* gaseous BH2(AsH3), name: (arsine)dihydridoboron: ωB97X-D3(BJ) (remark: the neutral has a lower form) Hirshfeld atomic charge of B -0.15 e, charge from Hirshfeld population analysis on each terminal H bound to the central B -0.07 e, Hirshfeld charge on the arsine ligand 0.30 e, Hirshfeld spin population on the B atom 0.60, Hirshfeld spin density on each terminal H of the central B atom 0.04, Hirshfeld spin population on the arsine ligand 0.32
* gaseous B(CH2SiMe3)Cl2⁺, doublet, cation of: dichloro(trimethylsilylmethyl)borane: ωB97X-D3(BJ) Hirshfeld atomic charge of B 0.20 e, Hirshfeld charge on the trimethylsilylmethyl ligand 0.78 e, min. signed Hirshfeld charge on one Cl atom 0.01 e, highest Hirshfeld charge on any Cl atom 0.02 e, Hirshfeld spin population on the B atom 0.01, Hirshfeld spin population on the trimethylsilylmethyl ligand 0.98
* gaseous BH2(OEt), name: ethoxyborane: ωB97X-D3(BJ) Hirshfeld atomic charge of B 0.19 e, charge from Hirshfeld population analysis on each terminal H bound to the central B -0.06 e, sum of Hirshfeld atomic charges over the ethoxo ligand -0.06 e
* gaseous BOF, name: fluorooxoboron: ωB97X-D3(BJ) Hirshfeld atomic charge of B 0.46 e, Hirshfeld atomic charge of O -0.38 e, Hirshfeld atomic charge of F -0.09 e